Computed values

| Compound | Space group | Method | Remark | Result |
|---|---|---|---|---|
| A15 Zr$_{3}$Sn | - | r2SCAN | - | m(Zr) 0.17 μ_B |
| AgCoTe$_{4}$ | C2/m | r2SCAN+rVV10 | - | N(E$_{F}$) including spin-orbit coupling 0.32 per eV per atom |
| Cu$_{2}$NiAl | P4/mmm | r2SCAN | - | ε$_{1}$ at 633 nm -4.2; imaginary part of the dielectric constant at a wavelength of 633 nm 11 |
| Cu$_{3}$Pd$_{3}$Se$_{8}$ | R$\bar{3}$m | r2SCAN | - | N(E$_{F}$) 0.60 per eV per atom |
| KFeHBP$_{2}$O$_{9}$ | P$\bar{1}$ | r2SCAN+U | - | B quadrupolar coupling magnitude 0.306 MHz; highest-frequency B NQR line 0.159 MHz |
| Mg3RuGa2 | Immm | r2SCAN | - | single-crystal elastic constant C44 19.6 GPa; single-crystal elastic constant C55 62.6 GPa; single-crystal elastic constant C66 57.6 GPa |
| Sc$_{5}$CuAu$_{4}$ | P4/mmm | r2SCAN | metallic, and in good metals electrons carry most of the heat | bulk-to-shear modulus ratio 2.59; longitudinal acoustic velocity 4.23 km/s; transverse speed of sound 2.14 km/s; average sound velocity 2.40 km/s; Debye characteristic temperature 268 K; amorphous limit of the lattice thermal conductivity 0.67 W m-1 K-1 |
| Li2Y2PaS6 | C2/m | r2SCAN | - | effective density of states in the valence band at room temperature 9.7e+20 cm⁻³; E(VB) − E(VB−1) in the spin channel of the valence-band maximum 2.15 eV; energy separation between the spin-up and spin-down valence-band maxima 2.13 eV |
| Al$_{2}$Te$_{3}$ | Cc | r2SCAN+rVV10 shifted to the HSE06 gap | - | static index of refraction (electronic only) 2.71; high-frequency dielectric constant ε$_{∞}$ 7.32; 589 nm refractive index 3.00; long-wavelength Δn 0.064; Δn(589 nm) 0.084; direct-transition absorption onset at α = 1 × 10⁴ cm⁻¹ 2.34 eV |
| Ta4Nb4Rh | I4/mmm | r2SCAN | - | intensity reflection coefficient at 450 nm 56 %; intensity reflection coefficient at 550 nm 61 %; intensity reflection coefficient at 633 nm 66 %; intensity reflection coefficient at 650 nm 67 % |
| La$_{2}$Ir$_{2}$Al | C2/c | r2SCAN | - | calculated E$_{gap}$ with SO coupling 0.00 eV |
| Zr$_{2}$FeGe$_{2}$ | P4/mbm | r2SCAN | - | d$_{NN}$(Ge–Ge) 2.49 Å; nearest-neighbour Fe–Ge distance 2.59 Å; nearest-neighbour Zr–Ge distance 2.68 Å |
| La4SnAs2S | P2/m | r2SCAN+rVV10 | - | N(E$_{F}$) including spin-orbit coupling 0.19 per eV per atom |
| Ba2MnV2O8(OH) | P21/m | r2SCAN+U | - | Mn-site V$_{zz}$ -3.90 ×10²¹ V/m²; EFG asymmetry parameter η at the Mn site 0.37; Mn quadrupolar coupling magnitude 31.1 MHz; highest-frequency Mn NQR line 9.10 MHz; H-site V$_{zz}$ 2.77 ×10²¹ V/m²; EFG asymmetry parameter η at the H site 0.05 |
| LaAg$_{2}$Zn | Fm$\bar{3}$m | r2SCAN | - | formation energy per atom -0.16 eV atom⁻¹ |
| CoFeTi$_{4}$S$_{8}$ | P$\bar{1}$ | r2SCAN | - | number of electrons in occupied 3d states per Co atom 7.7; Co 3d-band center vs. E$_{F}$ (occupied states) -2.27 eV; number of electrons in occupied 3d states per Fe atom 6.5; Fe 3d-band center vs. E$_{F}$ (occupied states) -3.01 eV; number of electrons in occupied 3d states per Ti atom 2.8; Ti 3d-band center vs. E$_{F}$ (occupied states) -3.33 eV |
| ScRh$_{5}$ | Cmmm | r2SCAN | - | number of electrons in occupied 3d states per Sc atom 1.8; Sc 3d-band center vs. E$_{F}$ (occupied states) -2.45 eV; number of electrons in occupied 4d states per Rh atom 8.2; Rh 4d-band center vs. E$_{F}$ (occupied states) -2.74 eV |
| ε-Mn$_{4}$N | - | r2SCAN | - | volume-specific absorption cross-section σ$_{abs}$/V of a small sphere in H₂O (400–700 nm) 14 μm²/μm³; volume-specific absorption cross-section σ$_{abs}$/V of a small sphere in H₂O (700–1350 nm) 5.2 μm²/μm³ |
| Li$_{2}$VPN$_{4}$ | I$\bar{4}$ | r2SCAN shifted to the HSE06 gap | - | direct-transition absorption onset at α = 1 × 10⁴ cm⁻¹ 3.32 eV; calculated absorption onset energy minus bandgap 0.39 eV; direct-transition absorption onset at α = 10 × 10⁴ cm⁻¹ 3.78 eV; 589 nm absorption coefficient due to k-conserving transitions 0.00 per μm; η$_{max}$ of an ideal 0.5 μm thick solar cell (direct transitions only) 1.9 % |
| C4N4S4Cl2 | Pbca | r2SCAN+rVV10 | - | n-type DOS effective mass 3.3 m_0; N$_{C}$ (300 K) 1.5e+20 cm⁻³; splitting between the lowest and second-lowest conduction bands 0.03 eV; effective mass of holes 1.9 m_0; effective hole mass for density of states calculations 3.3 m_0; effective density of states in the valence band at room temperature 1.5e+20 cm⁻³ |
| Ba$_{4}$BiP$_{2}$ | I$\bar{4}$2d | r2SCAN+rVV10 | - | volume per atom 36.0 Å³ per atom |
| SrPt4As6 | C2/c | r2SCAN | - | electron band mass 0.29 m_0 |
| YScPt2Ga4 | Amm2 | r2SCAN | - | interband ε$_{2}$ at 3 eV 12; interband ε$_{2}$ at 5 eV 9.7 |
| Hf$_{3}$Ti$_{3}$CoAs$_{2}$ | P$\bar{6}$2m | r2SCAN | - | interband ε$_{2}$ at 3 eV 18; interband ε$_{2}$ at 5 eV 11 |